First-principles data

With r²SCAN, we obtain for Sc2PdGe (P2_1/m) a states at the Fermi level per eV per atom of its element (Sc 3d) of 0.24, a states at the Fermi level per eV per atom of its element (Pd 4d) of 0.038, a states at the Fermi level per eV per atom of its element (Ge 4s) of 0.005 and a states at the Fermi level per eV per atom of its element (Ge 4p) of 0.060. Calculations on V6MnGa (Pm-3) with r²SCAN yield a states at the Fermi level per eV per atom of its element (V 3d) of 0.57, a states at the Fermi level per eV per atom of its element (Mn 3d) of 0.52, a states at the Fermi level per eV per atom of its element (Ga 4s) of 0.012 and a states at the Fermi level per eV per atom of its element (Ga 4p) of 0.069. Calculations on Sc2MgRuC (P4/mmm) with r²SCAN yield a states at the Fermi level per eV per atom of its element (Sc 3d) of 0.47, a states at the Fermi level per eV per atom of its element (Ru 4d) of 0.28 and a states at the Fermi level per eV per atom of its element (C 2p) of 0.059. Calculations on K2Pd2NpSe4 (C2/m) with r²SCAN+rVV10 yield a states at the Fermi level per eV per atom of its element (Pd 4d) of 1.00, a states at the Fermi level per eV per atom of its element (Np 6d) of 0.082, a states at the Fermi level per eV per atom of its element (Np 5f) of 0.56 and a states at the Fermi level per eV per atom of its element (Se 4p) of 0.54. With r²SCAN, we obtain for Fe6NiIr (Cmmm) a states at the Fermi level per eV per atom of its element (Fe 3d) of 0.40, a states at the Fermi level per eV per atom of its element (Ni 3d) of 0.73 and a states at the Fermi level per eV per atom of its element (Ir 5d) of 0.25. With r²SCAN+rVV10, we obtain for Na3Pb2NpSe6 (C2/m) a states at the Fermi level per eV per atom of its element (Pb 6s) of 0.30, a states at the Fermi level per eV per atom of its element (Pb 6p) of 0.027, a states at the Fermi level per eV per atom of its element (Np 6d) of 0.12, a states at the Fermi level per eV per atom of its element (Np 5f) of 0.50 and a states at the Fermi level per eV per atom of its element (Se 4p) of 0.42. With r²SCAN, we obtain for ZrOsP (Pnma) a states at the Fermi level per eV per atom of its element (Zr 4d) of 0.66, a states at the Fermi level per eV per atom of its element (Os 5d) of 0.69 and a states at the Fermi level per eV per atom of its element (P 3p) of 0.12. With r²SCAN, we obtain for Ta7Ru6B8 (P6/m) a states at the Fermi level per eV per atom of its element (Ta 5d) of 0.58, a states at the Fermi level per eV per atom of its element (Ru 4d) of 0.64 and a states at the Fermi level per eV per atom of its element (B 2p) of 0.096. Calculations on Sr3Pd2Zn2P4 (P-3m1) with r²SCAN yield a states at the Fermi level per eV per atom of its element (Sr 4d) of 0.13, a states at the Fermi level per eV per atom of its element (Pd 4d) of 0.38, a states at the Fermi level per eV per atom of its element (Zn 3d) of 0.001 and a states at the Fermi level per eV per atom of its element (P 3p) of 0.28. With r²SCAN, we obtain for HfTiZnGa (I-4m2) a states at the Fermi level per eV per atom of its element (Hf 5d) of 0.91, a states at the Fermi level per eV per atom of its element (Ti 3d) of 1.02, a states at the Fermi level per eV per atom of its element (Zn 3d) of 0.016, a states at the Fermi level per eV per atom of its element (Ga 4s) of 0.008 and a states at the Fermi level per eV per atom of its element (Ga 4p) of 0.21. Calculations on V3Sb2 (C2/m) with r²SCAN yield a states at the Fermi level per eV per atom of its element (V 3d) of 0.65, a states at the Fermi level per eV per atom of its element (Sb 5s) of 0.013 and a states at the Fermi level per eV per atom of its element (Sb 5p) of 0.14. Calculations on La4RhAl12 (Im-3m) with r²SCAN yield a states at the Fermi level per eV per atom of its element (La 5d) of 0.38, a states at the Fermi level per eV per atom of its element (La 4f) of 0.087, a states at the Fermi level per eV per atom of its element (Rh 4d) of 0.23 and a states at the Fermi level per eV per atom of its element (Al 3p) of 0.21.